Simulation summary

Compound & Symmetry & System & measured & Theory & Remark & Result \\
\hline
Ba$_{3}$Sc$_{4}$O$_{9}$ & R-3m, No. 166 & - & - & r2SCAN & - & lowest optical phonon at the zone centre (negative if imaginary) -58.81 cm⁻¹; mean electronic relative permittivity 4.330; long-wavelength refractive index (mean over directions) 2.081; birefringence (extraordinary less ordinary index) 0.060 \\
BaC2 & C2/c & - & - & r2SCANh+SOC & - & calculated band gap 3.06 eV \\
Cu$_{3}$Ni$_{3}$Sn$_{2}$ & Fmmm, No. 69 & +1.5% biaxial strain in the (100) plane & - & PET-OMat-S (machine-learned potential) & - & lowest optical phonon at the zone centre (negative if imaginary) 51.01 cm⁻¹ \\
LiYOSe & R3m & - & - & r2SCAN & - & static dielectric constant 13.6 \\
Ba4Tl3InBiAs3 & Cm & - & - & MACE-MPA-0+D3(BJ) (machine-learned potential) & - & transverse speed of sound in a polycrystal 1.614 km/s; elastic Debye temperature 164.2 K \\
ferroelectric lithium metaniobate & R3c, No. 161 & -1.2% uniaxial strain along [0001] & unstrained LiNbO3 (R3c): thermal conductivity = 4.5 W/(m K) (single crystal, in the basal plane, 300 K), thermal conductivity = 4.4 W/(m K) (single crystal, along c, 300 K); unstrained LiNbO3 (trigonal, R3c): thermal conductivity = 4.2 W/(m K) (298 K) & r2SCAN & - & lowest optical phonon at the zone centre (negative if imaginary) 155.3 cm⁻¹; mean lattice thermal conductivity at 300 K 4.638 W/(m K); lattice thermal conductivity across the c axis at 300 K 4.077 W/(m K); lattice thermal conductivity along the c axis at 300 K 5.760 W/(m K); mean lattice thermal conductivity at 300 K with a single isotope of each element 4.645 W/(m K) \\
hydrogen bromide phase III & - & at 1.5 GPa & - & rVV10 & - & calculated smallest direct gap 4.170 eV \\
InPt$_{2}$Si$_{2}$ & C2/m, No. 12 & - & - & r2SCAN-L & - & calculated band gap 0.00 eV \\
AuPd$_{2}$Sn & P4/mmm, No. 123 & on the lattice of AuAg2Sn & - & PBEsol & - & density of states within about 0.2 eV of the Fermi level 0.499 states/eV per atom; mean Fermi velocity 5.329 10⁵ m/s; Drude plasma energy (mean over directions) 5.100 eV; Drude plasma energy (in the basal plane) 4.648 eV; Drude plasma energy (along c) 5.902 eV; resistivity times mean free path, ρλ (mean over directions) 11.89 10⁻¹⁶ Ω m² \\
LiLuS$_{2}$ & I4$_{1}$/amd, No. 141 & - & - & SCAN & - & calculated band gap 2.32 eV \\
SnPbGe$_{3}$Si$_{3}$ & Pm, No. 6 & +1.6% biaxial strain in the (001) plane, other dimensions held & - & r2SCAN & - & calculated band gap 0.00 eV \\
AlIn$_{2}$GaTe$_{2}$SeS & Cm, No. 8 & - & - & HSE06+D3(BJ) & - & hole mass (harmonic mean over directions) 0.319 m_e; shear modulus (Hill average) 14.06 GPa; Young's modulus (Hill average) 36.44 GPa; highest zone-centre vibration of the computed cell 387.9 cm⁻¹; energy of mixing from In3GaTe2SeS and Al3GaTe2SeS in the Cm structure 6.759 meV/atom; Poisson's ratio (Hill average) 0.295 \\
CuIn$_{2}$ & Fm-3m, No. 225 & - & - & LDA & - & volume 19.5 Å³/atom \\
Ga$_{4}$P$_{3}$As & P-43m, No. 215 & - & GaP0.75As0.25 (alloy, F-43m): electron mobility = 90 cm²/(V s) (single crystal, 2.1e+18 carriers per cm³, 300 K, Te doped) & PBEsol on HSE06 bands + spin-orbit coupling & - & electron mobility at 300 K (mean over directions) 481.1 cm²/(V s); hole mobility at 300 K (mean over directions) 308.9 cm²/(V s) \\
Mo$_{2}$RuCu & Fm-3m, No. 225 & - & - & BEEF-vdW & - & volume 14.7 Å³/atom \\
Co$_{2}$Al$_{2}$Si & P-3m1, No. 164 & - & - & PBEsol+DMFT & - & largest lasting moment of a d shell in the paramagnet 0.105 μB; largest instantaneous moment of a d shell 1.312 μB; mass enhancement of the quasiparticles 1.263 \\
SrLi$_{2}$GeS$_{2}$Se$_{2}$ & C2, No. 5 & -1% biaxial strain in the (001) plane & - & r2SCAN & - & lattice constant a 10.28 Å; lattice constant b 6.661 Å; lattice constant c 6.734 Å; density 3.673 g/cm³; mean distance to the nearest neighbour 2.417 Å; shortest distance from Sr to its first shell of neighbours 3.133 Å \\
rock-salt ZrN & Fm-3m & +1.5% uniaxial strain along [111] & - & TPSS & - & density of states within about 0.2 eV of the Fermi level 0.333 states/eV per atom; mean Fermi velocity 10.01 10⁵ m/s \\
Ta$_{4}$WRu & P4/mmm, No. 123 & - & - & r2SCAN+SOC & - & density of states within about 0.4 eV of the Fermi level 0.529 states/eV per atom \\
BaPt$_{5}$ & P6/mmm, No. 191 & - & - & PBEsol & - & resistivity from phonons at 300 K (in the basal plane) 20.55 μΩ cm; resistivity from phonons at 300 K (along c) 14.03 μΩ cm; electron-phonon coupling constant λ 0.279; electrons' mean free path at 300 K 8.382 nm \\
Cu$_{8}$Co & I4/mmm, No. 139 & - & - & HSE06 & - & net magnetic moment 0.21 μB/atom \\
Ti$_{4}$CN$_{2}$ & I4/mmm, No. 139 & - & - & optB86b-vdW & doubtful: it includes the strain energy of another functional's geometry & formation energy -1.45 eV/atom \\
ClF & P21/c & at 4.5 GPa & - & HSE06+D3 & - & calculated band gap 3.82 eV \\
tetragonal YC2 & I4/mmm & +2% uniaxial strain along [110] & - & LDA+SOC & - & density of states within about 0.2 eV of the Fermi level 0.265 states/eV per atom; mean Fermi velocity 9.045 10⁵ m/s \\